Relaxed structures from a DFT study of these cases:
- an N dangling bond (backed by three Ga) with added F near the interface of SiO2 on the polar faces of GaN
- an N dangling bond (backed by three Ga) near the interface of SiO2 on the polar faces of GaN

They can include metastable forms and reference structures, such as a clean host or a free molecule. Learned potentials proposed many of the starting structures, and made any amorphous part.

A periodic cell (FGa79H5N75O73Si33, net moment 2 μB), relaxed in r2SCAN:
266
Lattice="11.4786 0 0 -0.4415 11.4701 0 0.483 -0.349 25.1699" pbc="T T T"
N 2.291 8.853 0.401
N 8.482 7.232 0.517
N 4.605 11.102 0.6
N 9.368 4.2 0.699
N 6.237 4.924 0.696
N 3.207 5.748 0.675
N 0.114 6.494 0.702
N 5.43 8.025 0.678
N 10.705 9.579 0.837
N 7.727 10.371 0.838
N 1.865 0.455 0.883
N 10.312 1.196 0.911
N 7.206 1.933 0.868
N 0.962 3.465 0.876
N 4.106 2.688 1.145
Ga 1.882 7.064 1.231
Ga 4.071 9.341 1.197
Ga 3.714 0.848 1.332
Ga 8.014 5.46 1.263
Ga 4.962 6.227 1.346
Ga 10.269 7.751 1.27
Ga 7.205 8.568 1.331
Ga 1.022 10.085 1.335
Ga 6.759 0.124 1.382
Ga 8.98 2.445 1.436
Ga 2.74 3.998 1.359
Ga 11.112 4.76 1.361
Ga 0.55 1.707 1.536
Ga 5.894 3.204 1.455
Ga 9.454 10.901 1.503
N 8.051 5.505 3.245
N 1.894 7.049 3.228
N 4.087 9.314 3.204
N 6.75 0.126 3.338
N 3.674 0.876 3.334
N 2.754 3.981 3.342
N 11.136 4.734 3.321
N 4.978 6.259 3.289
N 10.249 7.781 3.252
N 7.188 8.544 3.279
N 1.018 10.066 3.29
N 0.575 1.677 3.446
N 8.948 2.443 3.385
N 5.875 3.203 3.394
N 9.414 10.85 3.424
Ga 3.207 5.766 3.925
Ga 0.121 6.527 3.902
Ga 8.503 7.266 3.937
Ga 5.408 8.049 3.912
Ga 2.348 8.809 3.925
Ga 1.909 0.375 3.972
Ga 10.279 1.174 4.036
Ga 7.183 1.909 3.997
Ga 4.08 2.685 3.962
Ga 0.998 3.483 3.989
Ga 9.369 4.247 3.96
Ga 6.305 5.002 3.963
Ga 10.738 9.543 3.956
Ga 7.632 10.321 3.974
Ga 4.543 11.074 3.954
N 1.892 0.376 5.924
N 7.168 1.914 5.935
N 4.077 2.69 5.927
N 0.994 3.461 5.925
N 9.366 4.244 5.911
N 6.3 4.999 5.913
N 3.226 5.759 5.879
N 0.125 6.521 5.876
N 8.502 7.274 5.899
N 5.423 8.045 5.886
N 2.349 8.823 5.889
N 10.744 9.555 5.907
N 7.632 10.32 5.928
N 4.545 11.083 5.919
N 10.279 1.161 5.979
Ga 3.653 0.892 6.545
Ga 8.932 2.451 6.538
Ga 5.851 3.213 6.546
Ga 2.752 3.989 6.543
Ga 11.145 4.729 6.527
Ga 1.907 7.031 6.499
Ga 10.268 7.786 6.538
Ga 6.752 0.127 6.566
Ga 0.593 1.671 6.564
Ga 8.048 5.506 6.588
Ga 4.979 6.267 6.562
Ga 7.183 8.543 6.569
Ga 4.111 9.305 6.569
Ga 1.016 10.075 6.575
Ga 9.411 10.815 6.552
N 1.929 7.034 8.428
N 6.764 0.129 8.525
N 3.645 0.893 8.501
N 0.606 1.66 8.523
N 8.918 2.445 8.466
N 5.843 3.219 8.497
N 2.72 4 8.489
N 11.139 4.706 8.473
N 4.988 6.263 8.529
N 10.261 7.788 8.492
N 7.195 8.548 8.536
N 4.128 9.305 8.544
N 9.432 10.801 8.502
N 8.03 5.5 8.554
N 1.016 10.081 8.553
Ga 10.267 1.165 9.017
Ga 0.16 6.511 8.999
Ga 7.161 1.939 9.133
Ga 4.05 2.719 9.062
Ga 9.371 4.212 9.13
Ga 2.336 8.783 9.139
Ga 4.545 11.122 9.124
Ga 1.909 0.387 9.223
Ga 0.978 3.452 9.18
Ga 6.262 4.974 9.237
Ga 3.215 5.761 9.174
Ga 8.51 7.275 9.2
Ga 5.459 8.016 9.207
Ga 10.747 9.533 9.209
Ga 7.671 10.331 9.173
N 10.233 1.174 10.896
N 3.988 2.749 10.949
N 0.226 6.511 10.866
N 7.125 1.944 11.083
N 9.356 4.195 11.07
N 3.228 5.755 11.099
N 2.373 8.786 11.087
N 7.738 10.356 11.123
N 4.535 11.14 11.11
N 0.903 3.421 11.207
N 8.508 7.261 11.181
N 5.485 8.039 11.232
N 1.929 0.396 11.284
N 6.217 4.944 11.252
N 10.793 9.476 11.251
Ga 4.127 9.329 11.483
Ga 11.107 4.832 11.604
Ga 6.798 0.149 11.71
Ga 3.748 1.037 11.741
Ga 0.436 1.565 11.698
Ga 8.921 2.405 11.67
Ga 5.72 3.108 11.728
Ga 10.35 7.584 11.67
Ga 9.538 10.896 11.684
Ga 2.719 3.99 11.794
Ga 8.017 5.439 11.771
Ga 1.896 6.988 11.785
Ga 7.269 8.608 11.897
Ga 1.099 10.023 11.916
Ga 4.915 6.254 11.962
O 10.635 6.029 13.058
O 10.952 0.304 13.192
O 4.888 2.028 13.21
H 2.731 3.935 13.319
H 1.687 6.923 13.295
O 8.935 1.977 13.434
O 6.635 -0.174 13.452
O 8.184 5.298 13.562
O 7.394 8.93 13.694
O 1.507 9.762 13.655
O 4.811 6.341 13.791
Si 9.608 5.566 14.245
Si 9.82 0.914 14.258
Si 7.063 10.349 14.417
Si 4.968 2.407 14.815
O 8.488 11.114 14.763
O 6.073 3.615 14.878
O 3.201 8.069 14.907
Si 2.403 9.476 14.949
O 10.139 4.233 14.965
O 3.542 10.64 15.01
Si 3.954 6.653 15.127
O 3.515 2.9 15.324
O 2.83 5.477 15.343
O 9.633 6.813 15.28
O 10.589 1.667 15.466
O 0.988 3.497 15.684
O 6.099 10.233 15.732
O 5.435 1.192 15.764
Si 10.9 3.192 15.935
Si 2.503 4.006 15.937
O 7.392 5.807 16.043
Si 4.739 11.075 16.019
Si 6.794 4.282 16.172
O 1.522 9.511 16.291
Si 8.531 6.922 16.446
O 4.813 6.762 16.541
O 7.916 3.257 16.713
O 8.18 8.497 16.658
O 10.491 9.85 16.86
O 5.641 4.414 17.31
O 10.365 3.335 17.475
O 2.648 4.065 17.524
Si 0.488 9.555 17.501
Si 9.011 9.626 17.491
O 4.241 10.808 17.538
O 8.105 10.952 17.692
Si 5.29 5.908 17.861
O 9.134 6.457 17.875
Si 8.837 3.178 18.054
O 0.508 8.132 18.296
O 0.925 10.758 18.516
O 6.621 6.405 18.699
O 8.601 1.796 18.841
Si 2.764 4.833 18.923
O 4.078 5.789 18.918
Si 8.022 0.299 19.009
O 9.359 9.159 19.011
Si 4.893 -0.19 19.077
O 8.374 4.341 19.095
Si 8.158 5.951 19.072
O 6.434 0.272 19.177
O 1.47 5.771 19.181
O 4.011 1.14 19.369
Si 1.008 7.268 19.576
Si 1.197 -0.172 20.042
O 2.914 3.635 19.978
O 4.06 10.03 20.068
O 2.292 8.026 20.197
O 1.616 1.376 20.256
Si 3.091 2.076 20.331
Si 9.435 10.073 20.356
O 8.155 11.051 20.352
O 8.633 6.589 20.474
O 10.698 11.068 20.459
O 11.267 7.108 20.654
Si 2.869 9.337 20.946
O 1.686 10.436 21.041
Si 9.808 7.345 21.299
O 9.504 8.926 21.476
O 3.804 2.162 21.775
O 5.412 0.175 22.397
O 3.187 8.854 22.48
O 9.73 6.762 22.84
Si 4.773 1.559 22.899
O 5.101 4.779 23.118
O 2.317 5.474 23.284
O 5.693 8.94 23.393
O 9.8 2.228 23.624
O 5.93 2.5 23.553
O 8.444 4.444 23.584
O 11.133 4.564 23.567
O 0.911 7.809 23.577
O 7.057 6.567 23.657
O 7.785 -0.247 23.798
O 1.158 1.242 23.758
O 4.429 6.734 23.78
Si 2.196 8.736 23.778
O 8.334 8.657 23.814
O 1.644 10.261 23.848
Ga 5.596 10.688 23.779
O 9.925 10.673 23.812
Ga 6.685 4.172 23.929
Ga 0.708 6.001 23.884
Si 9.838 3.769 24.047
Si 3.7 5.194 24.01
Si 8.597 7.083 23.951
Ga 10.891 0.903 24.11
O 3.767 0.982 24.089
Si 5.787 7.538 24.079
F 3.443 3.536 24.244
Si 8.462 10.191 24.239
Si 2.322 0.308 24.305
H 7.699 1.54 25.013
H 1.453 3.031 25.025
H 11.145 9.327 24.987

A periodic cell (FGa79H5N75O73Si33, charge -2), relaxed in r2SCAN:
266
Lattice="11.4786 0 0 -0.4415 11.4701 0 0.483 -0.349 25.1699" pbc="T T T"
N 8.476 7.235 0.518
N 2.299 8.875 0.465
N 4.615 11.105 0.606
N 9.376 4.209 0.707
N 6.238 4.919 0.704
N 3.228 5.764 0.678
N 0.141 6.49 0.713
N 5.43 8.04 0.697
N 10.709 9.579 0.84
N 7.73 10.385 0.844
N 1.858 0.452 0.894
N 10.324 1.206 0.925
N 7.224 1.935 0.878
N 0.965 3.464 0.868
Ga 7.997 5.455 1.249
Ga 1.92 7.058 1.239
Ga 10.276 7.744 1.246
Ga 4.083 9.352 1.222
Ga 3.728 0.887 1.312
Ga 2.794 3.973 1.265
Ga 4.972 6.22 1.342
Ga 7.2 8.575 1.324
Ga 6.758 0.139 1.387
Ga 8.984 2.454 1.44
Ga 5.879 3.199 1.449
Ga 11.127 4.758 1.365
Ga 1.027 10.09 1.353
Ga 0.571 1.717 1.544
N 4.115 2.68 1.458
Ga 9.46 10.908 1.499
N 8.068 5.522 3.249
N 1.901 7.073 3.244
N 10.258 7.788 3.247
N 4.107 9.307 3.23
N 11.131 4.744 3.331
N 4.994 6.263 3.303
N 7.202 8.553 3.285
N 1.01 10.066 3.312
N 6.763 0.132 3.353
N 3.661 0.787 3.369
N 8.976 2.445 3.397
N 5.967 3.226 3.429
N 2.7 4.047 3.353
N 9.425 10.857 3.429
N 0.59 1.685 3.46
Ga 4.083 2.69 3.621
Ga 3.212 5.776 3.913
Ga 0.136 6.536 3.885
Ga 8.517 7.273 3.923
Ga 5.423 8.043 3.906
Ga 2.359 8.823 3.922
Ga 1.917 0.372 3.981
Ga 10.299 1.182 4.032
Ga 7.206 1.919 4.005
Ga 1.008 3.502 3.988
Ga 9.369 4.256 3.953
Ga 6.325 5.008 3.963
Ga 10.741 9.544 3.95
Ga 7.642 10.329 3.968
Ga 4.555 11.068 3.965
N 1.897 0.384 5.947
N 4.099 2.7 5.859
N 1 3.47 5.942
N 9.377 4.25 5.921
N 6.322 5.018 5.929
N 3.247 5.784 5.885
N 0.139 6.535 5.876
N 8.519 7.282 5.903
N 5.445 8.057 5.896
N 2.366 8.835 5.899
N 10.755 9.563 5.915
N 7.655 10.326 5.936
N 4.574 11.084 5.942
N 10.296 1.168 5.99
N 7.199 1.914 5.956
Ga 3.682 0.932 6.479
Ga 8.951 2.458 6.542
Ga 5.846 3.213 6.487
Ga 2.799 3.983 6.467
Ga 11.157 4.745 6.508
Ga 4.998 6.278 6.549
Ga 1.924 7.04 6.487
Ga 10.282 7.794 6.527
Ga 9.427 10.827 6.55
Ga 6.775 0.134 6.562
Ga 0.606 1.682 6.557
Ga 8.062 5.513 6.584
Ga 7.202 8.551 6.56
Ga 4.129 9.314 6.562
Ga 1.031 10.082 6.562
N 2.76 4.023 8.448
N 1.946 7.05 8.429
N 6.792 0.138 8.531
N 3.673 0.91 8.474
N 0.624 1.678 8.545
N 8.949 2.449 8.487
N 5.873 3.229 8.48
N 11.15 4.734 8.465
N 5.015 6.28 8.53
N 10.276 7.804 8.492
N 7.218 8.559 8.541
N 9.451 10.819 8.514
N 8.057 5.51 8.566
N 4.148 9.313 8.553
N 1.034 10.087 8.55
Ga 10.286 1.171 9.039
Ga 4.078 2.735 9.02
Ga 0.176 6.534 8.988
Ga 7.18 1.95 9.122
Ga 1.021 3.502 9.102
Ga 9.394 4.218 9.129
Ga 3.241 5.776 9.143
Ga 2.355 8.795 9.132
Ga 4.566 11.139 9.094
Ga 1.951 0.391 9.164
Ga 6.282 4.981 9.213
Ga 8.529 7.287 9.195
Ga 5.482 8.028 9.199
Ga 10.764 9.548 9.199
Ga 7.689 10.341 9.175
N 4.018 2.767 10.92
N 0.243 6.535 10.862
N 10.291 1.177 10.952
N 7.155 1.949 11.088
N 0.96 3.498 11.134
N 9.385 4.191 11.081
N 3.258 5.784 11.077
N 2.391 8.809 11.089
N 7.754 10.366 11.127
N 4.553 11.16 11.082
N 6.237 4.959 11.248
N 8.528 7.272 11.19
N 5.505 8.056 11.238
N 10.811 9.484 11.222
N 1.965 0.41 11.277
Ga 0.545 1.667 11.478
Ga 4.149 9.353 11.46
Ga 11.129 4.857 11.584
Ga 10.37 7.612 11.65
Ga 6.811 0.152 11.71
Ga 3.781 1.056 11.713
Ga 8.95 2.401 11.701
Ga 5.748 3.121 11.7
Ga 9.546 10.877 11.729
Ga 2.767 4.024 11.758
Ga 8.04 5.445 11.759
Ga 1.92 7.007 11.77
Ga 7.285 8.624 11.905
Ga 1.097 10.036 11.904
Ga 4.935 6.274 11.951
O 10.666 6.01 13.067
O 4.884 2.03 13.193
O 10.732 0.004 13.331
H 2.745 3.944 13.284
H 1.721 6.908 13.28
O 8.887 1.908 13.447
O 6.106 11.218 13.431
O 8.2 5.285 13.552
O 1.445 9.713 13.65
O 7.406 8.933 13.712
O 4.782 6.348 13.788
Si 9.624 5.544 14.235
Si 9.713 0.819 14.312
Si 6.967 10.318 14.45
Si 4.952 2.396 14.797
O 6.062 3.6 14.868
O 3.174 8.071 14.93
Si 2.336 9.459 14.95
O 10.133 4.2 14.956
O 3.428 10.667 15.022
O 8.276 11.168 14.953
Si 3.923 6.648 15.125
O 3.505 2.897 15.318
O 2.801 5.465 15.342
O 9.632 6.785 15.28
O 10.562 1.621 15.448
O 5.41 1.167 15.735
O 0.974 3.454 15.684
O 5.949 10.143 15.719
Si 10.881 3.141 15.918
Si 2.482 3.991 15.939
O 7.372 5.794 16.024
Si 4.648 11.065 16.018
Si 6.778 4.269 16.162
O 1.454 9.474 16.29
Si 8.516 6.901 16.433
O 4.787 6.741 16.539
O 8.155 8.474 16.644
O 7.898 3.244 16.704
O 10.445 9.86 16.88
O 5.622 4.396 17.297
O 10.346 3.293 17.46
O 2.624 4.054 17.526
Si 0.444 9.56 17.52
Si 8.96 9.613 17.493
O 4.166 10.844 17.543
O 8.029 10.918 17.703
Si 5.268 5.887 17.858
O 9.115 6.432 17.86
Si 8.818 3.154 18.046
O 0.465 8.146 18.33
O 0.903 10.777 18.506
O 6.605 6.383 18.681
O 8.572 1.772 18.829
Si 2.737 4.819 18.934
O 4.061 5.764 18.915
Si 7.976 0.281 19.019
O 9.301 9.14 19.009
Si 4.843 -0.173 19.088
O 8.363 4.323 19.082
Si 8.143 5.934 19.065
O 6.389 0.274 19.175
O 1.45 5.775 19.163
O 3.979 1.162 19.388
Si 0.983 7.264 19.598
Si 1.169 -0.172 20.047
O 2.87 3.628 19.993
O 4.009 10.031 20.042
O 2.274 8.013 20.206
O 1.601 1.367 20.295
Si 3.076 2.08 20.392
Si 9.402 10.06 20.352
O 8.116 11.034 20.356
O 10.655 11.072 20.414
O 8.616 6.586 20.452
O 11.241 7.078 20.662
Si 2.845 9.335 20.956
O 1.631 10.405 21.032
Si 9.781 7.325 21.314
O 9.505 8.916 21.464
O 3.818 2.168 21.81
O 5.35 0.131 22.382
O 3.221 8.883 22.462
O 9.666 6.742 22.831
Si 4.793 1.539 22.943
O 5.144 4.836 23.135
O 2.36 5.366 23.244
O 5.745 8.964 23.395
O 6.013 2.346 23.619
O 9.832 2.255 23.611
O 8.39 4.427 23.619
O 11.097 4.612 23.565
O 1.017 7.754 23.581
O 1.17 1.189 23.73
O 7.011 6.628 23.671
O 7.793 -0.236 23.783
Si 2.295 8.688 23.814
O 8.395 8.679 23.817
Ga 5.599 10.702 23.781
O 9.927 10.703 23.815
Ga 6.589 4.105 23.902
Ga 0.8 5.946 23.9
O 4.241 6.932 23.899
O 1.697 10.212 23.871
Si 3.798 5.241 23.954
Si 8.549 7.093 23.958
Ga 10.902 0.927 24.13
O 3.765 0.963 24.115
Si 9.812 3.795 24.051
Si 5.706 7.555 24.086
Si 8.466 10.209 24.244
Si 2.33 0.271 24.316
F 3.497 3.528 24.327
H 7.69 1.55 25.022
H 1.446 3.026 25.018
H 11.162 9.338 24.991

A periodic cell (FGa79H5N75O73Si33), relaxed in r2SCAN:
266
Lattice="11.4786 0 0 -0.4415 11.4701 0 0.483 -0.349 25.1699" pbc="T T T"
N 2.295 8.858 0.445
N 8.453 7.205 0.507
N 4.609 11.101 0.584
N 9.364 4.188 0.687
N 6.222 4.886 0.703
N 3.23 5.741 0.706
N 0.12 6.479 0.711
N 5.414 8.022 0.679
N 1.87 0.446 0.829
N 10.696 9.558 0.829
N 7.728 10.364 0.842
N 10.32 1.197 0.896
N 7.186 1.928 0.87
N 0.99 3.485 0.874
N 4.007 2.74 1.051
Ga 7.991 5.433 1.243
Ga 10.246 7.73 1.248
Ga 4.073 9.348 1.213
Ga 3.7 0.833 1.292
Ga 1.883 7.074 1.255
Ga 7.199 8.559 1.319
Ga 1.011 10.081 1.321
Ga 6.756 0.114 1.369
Ga 8.97 2.433 1.419
Ga 11.092 4.748 1.365
Ga 4.993 6.216 1.364
Ga 0.569 1.707 1.494
Ga 5.869 3.194 1.462
Ga 2.678 4.09 1.535
Ga 9.456 10.898 1.492
N 8.037 5.499 3.24
N 1.887 7.056 3.245
N 10.24 7.778 3.241
N 4.081 9.325 3.216
N 6.743 0.127 3.333
N 3.67 0.905 3.294
N 11.125 4.732 3.323
N 4.973 6.267 3.308
N 7.181 8.545 3.273
N 1.009 10.078 3.282
N 0.574 1.688 3.417
N 8.936 2.443 3.374
N 5.839 3.193 3.389
N 2.734 4.011 3.438
N 9.41 10.853 3.415
Ga 0.108 6.53 3.904
Ga 8.493 7.263 3.928
Ga 5.407 8.06 3.919
Ga 2.338 8.826 3.928
Ga 10.73 9.544 3.946
Ga 4.533 11.091 3.945
Ga 1.904 0.387 3.956
Ga 10.276 1.177 4.019
Ga 7.171 1.909 3.988
Ga 4.064 2.688 3.996
Ga 0.964 3.481 4.02
Ga 9.352 4.246 3.956
Ga 6.296 4.998 3.963
Ga 3.208 5.804 3.976
Ga 7.626 10.324 3.965
N 1.886 0.386 5.912
N 7.159 1.922 5.929
N 4.065 2.696 5.946
N 0.978 3.465 5.944
N 9.356 4.248 5.908
N 6.289 5.002 5.915
N 3.22 5.776 5.913
N 0.117 6.525 5.878
N 8.493 7.278 5.895
N 5.416 8.055 5.892
N 2.34 8.833 5.891
N 10.736 9.56 5.899
N 7.624 10.328 5.922
N 4.533 11.096 5.913
N 10.274 1.167 5.966
Ga 8.924 2.455 6.532
Ga 11.13 4.737 6.536
Ga 1.893 7.047 6.512
Ga 10.257 7.793 6.535
Ga 9.403 10.822 6.544
Ga 6.743 0.134 6.56
Ga 3.641 0.896 6.555
Ga 0.582 1.671 6.569
Ga 5.846 3.219 6.553
Ga 2.738 3.999 6.555
Ga 8.038 5.511 6.586
Ga 4.978 6.277 6.575
Ga 7.178 8.551 6.567
Ga 4.103 9.316 6.569
Ga 1.005 10.085 6.572
N 1.919 7.047 8.438
N 6.754 0.138 8.521
N 3.634 0.9 8.507
N 0.597 1.665 8.525
N 8.909 2.452 8.461
N 5.834 3.227 8.501
N 2.709 4.01 8.497
N 11.129 4.715 8.478
N 4.982 6.272 8.539
N 10.252 7.798 8.491
N 7.188 8.556 8.535
N 4.119 9.315 8.545
N 9.424 10.81 8.495
N 8.021 5.508 8.552
N 1.007 10.092 8.551
Ga 10.257 1.172 9.017
Ga 0.149 6.521 9.002
Ga 7.154 1.946 9.133
Ga 4.04 2.728 9.066
Ga 9.36 4.219 9.13
Ga 2.326 8.796 9.145
Ga 4.537 11.13 9.128
Ga 1.899 0.395 9.231
Ga 0.966 3.458 9.186
Ga 6.256 4.982 9.241
Ga 3.205 5.772 9.179
Ga 8.501 7.283 9.2
Ga 5.452 8.027 9.21
Ga 10.738 9.543 9.207
Ga 7.664 10.34 9.168
N 10.223 1.183 10.894
N 0.218 6.522 10.866
N 3.979 2.759 10.951
N 7.117 1.954 11.082
N 9.347 4.205 11.068
N 3.218 5.765 11.104
N 2.365 8.799 11.094
N 7.731 10.365 11.118
N 4.528 11.15 11.114
N 0.893 3.429 11.21
N 8.5 7.269 11.18
N 5.477 8.05 11.233
N 1.921 0.406 11.287
N 6.209 4.953 11.253
N 10.784 9.486 11.252
Ga 4.119 9.339 11.49
Ga 11.098 4.841 11.602
Ga 6.792 0.159 11.708
Ga 3.74 1.048 11.744
Ga 0.425 1.572 11.708
Ga 8.913 2.415 11.669
Ga 5.712 3.118 11.731
Ga 10.342 7.594 11.672
Ga 9.53 10.907 11.681
Ga 2.709 3.999 11.798
Ga 8.01 5.448 11.772
Ga 1.886 6.998 11.789
Ga 7.263 8.618 11.896
Ga 1.09 10.034 11.924
Ga 4.907 6.263 11.961
O 10.628 6.04 13.053
O 10.96 0.331 13.186
O 4.876 2.048 13.212
H 2.721 3.943 13.323
H 1.672 6.934 13.298
O 8.938 1.995 13.434
O 6.646 -0.153 13.452
O 8.18 5.304 13.562
O 7.394 8.944 13.69
O 1.483 9.781 13.669
O 4.807 6.347 13.789
Si 9.604 5.578 14.243
Si 9.826 0.933 14.256
Si 7.072 10.365 14.414
O 8.503 11.124 14.75
Si 4.963 2.433 14.815
O 6.069 3.64 14.867
O 3.198 8.087 14.879
Si 2.405 9.497 14.945
O 10.142 4.248 14.962
O 3.554 10.656 14.975
Si 3.948 6.673 15.12
O 3.518 2.928 15.344
O 2.824 5.499 15.349
O 9.633 6.831 15.27
O 10.591 1.684 15.467
O 0.988 3.513 15.692
O 6.108 10.255 15.728
O 5.439 1.213 15.751
Si 10.9 3.21 15.937
Si 2.499 4.032 15.952
O 7.387 5.839 16.031
Si 4.742 11.095 15.996
Si 6.789 4.313 16.16
O 1.561 9.534 16.31
Si 8.534 6.945 16.438
O 4.808 6.798 16.53
O 7.91 3.289 16.703
O 8.202 8.523 16.656
O 10.529 9.85 16.859
O 5.631 4.448 17.293
O 10.358 3.356 17.474
O 2.625 4.103 17.541
Si 0.521 9.572 17.518
Si 9.046 9.643 17.49
O 4.225 10.831 17.505
O 8.149 10.977 17.678
Si 5.288 5.943 17.847
O 9.137 6.469 17.863
Si 8.827 3.203 18.047
O 0.555 8.153 18.322
O 0.939 10.783 18.532
O 6.62 6.438 18.675
O 8.589 1.82 18.829
Si 2.778 4.86 18.943
O 4.082 5.829 18.911
Si 4.899 -0.179 19.044
Si 8.037 0.312 18.99
O 9.393 9.184 19.012
O 6.448 0.258 19.13
O 8.362 4.365 19.088
Si 8.151 5.974 19.058
O 1.492 5.796 19.246
O 4.032 1.159 19.353
Si 1.014 7.294 19.623
O 2.97 3.66 19.991
O 4.049 10.03 20.006
Si 1.213 -0.129 20.052
O 1.638 1.423 20.246
Si 3.129 2.095 20.332
O 2.27 8.059 20.293
O 8.173 11.075 20.337
Si 9.452 10.096 20.36
O 8.61 6.624 20.454
O 10.719 11.09 20.48
O 11.242 7.122 20.66
Si 2.889 9.398 20.96
O 1.72 10.512 21.062
Si 9.781 7.358 21.302
O 9.499 8.946 21.48
O 3.867 2.146 21.77
O 5.5 0.062 22.215
O 3.261 8.997 22.5
Si 4.868 1.416 22.794
O 9.668 6.745 22.823
O 5.019 4.644 23.334
O 5.762 8.948 23.37
O 6.079 2.233 23.51
O 11.075 4.572 23.53
O 1.179 7.577 23.471
O 9.808 2.216 23.607
O 8.369 4.396 23.611
O 2.364 4.987 23.557
O 6.986 6.58 23.65
O 1.184 1.178 23.712
Ga 5.62 10.689 23.712
O 7.804 -0.244 23.808
O 4.24 6.954 23.835
O 8.353 8.647 23.829
Si 2.292 8.673 23.783
O 9.935 10.662 23.821
O 3.808 0.689 23.898
Ga 6.598 3.992 23.897
Ga 0.799 5.85 23.92
Si 8.536 7.06 23.936
O 1.522 10.117 23.894
Si 9.796 3.757 24.028
Ga 10.906 0.897 24.088
Si 3.816 5.379 24.052
Si 5.734 7.559 24.075
Si 2.318 0.188 24.228
Si 8.468 10.18 24.241
F 4.098 2.855 24.868
H 7.65 1.534 25.013
H 1.542 3.104 25.022
H 11.136 9.34 24.983
